Calculated properties

r2SCAN meta-GGA gives Hf on the Ti site (HfTi) (site 1 of 2) in Ti$_2$TaNbRu$_4$ intermetallic (P4/mmm) (12.5% Hf) an electronic DOS in a window of about ±0.4 eV centered on the Fermi energy of 0.736 states/eV per atom.
DFT (PBE) gives the gallium aluminum phosphide Ga$_4$AlP$_5$ (Imm2) a wavenumber of the lowest-lying optical phonon at the Brillouin zone centre (negative if imaginary) of 79.94 cm^-1.
DFT (PBE) predicts that Sn$_2$Pb$_6$Se$_5$TeS$_2$ (Pm) (remark: doubtful: it includes the strain energy of another functional's geometry) has a formation energy from the elements of -0.48 eV per atom.
r2SCAN meta-GGA gives SnSiO4 (Pmn21) (remark: doubtful: it includes the strain energy of another functional's geometry) a formation energy from the elements of -2.25 eV per atom.
r2SCAN meta-GGA predicts that a two-dimensional structure of Pb$_5$Ge$_3$Se$_8$ (remark: doubtful) has an EA of 2.86 eV.
SevenNet-0 (machine-learned potential) gives Nb$_3$Co$_4$Al$_5$ intermetallic (Pm) a formation energy from the elements of -0.35 eV per atom.
optB88-vdW gives the cadmium mercury telluride CdHg$_2$Te$_3$ (C2) a calculated maximum gap around the Fermi energy of 0.374 eV and a calculated ε(lowest unoccupied) − ε(highest occupied) of 0.374 eV.
HSE03 predicts that a neutral Ge-site vacancy (VGe) (site 3 of 5) in SiGe$_5$N$_8$ (Pm) (28-atom cell) has a calculated maximum gap around the Fermi energy of 1.221 eV, a calculated ε(lowest unoccupied) − ε(highest occupied) of 0.232 eV, a M$_{tot}$ per cell of 4 Bohr magnetons and a maximum atom-resolved spin moment of 0.619 Bohr magnetons.